Computed values

Si dangling bond back-bonded to three Si atoms near the HfSiO₄/Si(001) interface, 0.5 Å into the Si from interface 2, the lower (001) face of Si against HfSiO4, total charge +1, reaction: Si-H → bare Si + H in a nearby bond by HSE06 + transition-state theory with a kT/h prefactor (remark: one path at one site in one model; this method missed its lab check) => log10 of the ZPE-corrected reverse rate constant in s⁻¹ at 125 °C 7.0, log10 of the ZPE-corrected reverse rate constant in s⁻¹ at 400 °C 9.7
SiO₂ on a Si(110) substrate, Si dangling bond (backed by three Si, a centre of the Pb family) near the interface, 0.9 Å into the Si from interface 1, total charge 0, reaction: Si• + H2S → Si-SH + H by HSE06 + transition-state theory with a kT/h prefactor (remark: one path at one site in one model; the bonds that change differ from those named; the released atom ends up bonded, not free; the products have a lower arrangement; not checked against measurements) => log10 of the ZPE-corrected reverse rate constant in s⁻¹ at 125 °C 7.2, log10 of the ZPE-corrected reverse rate constant in s⁻¹ at 400 °C 9.8
a Si dangling bond (backed by three C) near the interface of nitrided SiO2 on the polar faces of 4H-SiC, 0.7 Å into the 4H-SiC from interface 1, the Si face, (0001), of 4H-SiC against nitrided SiO2, total charge 0, reaction: Si-F + H2O → Si-OH + HF by RPBE + transition-state theory with a kT/h prefactor (remark: one path at one site in one model; an end point may not be fully relaxed; not checked against measurements) => log10 of the ZPE-corrected reverse rate constant in s⁻¹ at 125 °C -9.0, log10 of the ZPE-corrected reverse rate constant in s⁻¹ at 400 °C 0.2